First-principles data

formula; case; theory; remark; binding energy of F relative to interstitial F at 6.3 Å into the amorphous InGaZnO4, positive for bound, E_F at the a-InGaZnO4 CBM [eV]
an O vacancy with added F near the interface of amorphous Al2O3 on amorphous InGaZnO4; 6.4 Å into the amorphous InGaZnO4 from interface 1; hybrid DFT (HSE06); "one site in one model; the defect moves or rebonds away from this site; a lower structure may be missing; includes a wider rearrangement of the stack; not checked against measurements"; 0.62